First-principles data

| formula | symmetry | functional | V/N [Å3/atom] |
|---|---|---|---|
| trigonal Ca<sub>2</sub>Al<sub>2</sub>S<sub>2</sub>Se<sub>3</sub> | P-3m1 | HSE06+D3 | 24.8 |